Crystal; System; Theory; Remark; Segregation energy from the film's middle (negative if favorable) [eV per Ga]
unsupported 6-cation-layer (001) slab cleaved from ferroelectric o-Hf0.5Zr0.5O2 (Pca21); P ∥ c, Hf/Zr layer-ordered, 1×2 supercell, passivated by 2 OH⁻ on the +P face and 2 H⁺ on the −P face, 2 Ga_Hf + 1 V_O per 53 Å², dopants in the top cation layer of the −P face; one-shot HSE06 on r²SCAN+rVV10 orbitals and geometries; "the same calculation in r2SCAN+rVV10 missed its lab check; includes a lasting rearrangement of the host; the doped film is only metastable with the dopants in the middle; includes a lasting rearrangement of the host with the dopants in the middle; includes a rearrangement of a face with the dopants in the middle"; -0.678
a free-standing (101) film of 6 cation layers cut from tetragonal (P42/nmc) ZrO2; indexed on a 3.6 × 3.6 × 5.2 Å cell, bare, doped with 2 Ga for Zr and 1 O vacancy per 45 Å² cell, dopants in the second cation layer; one-shot HSE06 on r²SCAN+rVV10 orbitals and geometries; "the same calculation in r2SCAN+rVV10 missed its lab check; the doped film is only metastable with the dopants in the middle"; -0.408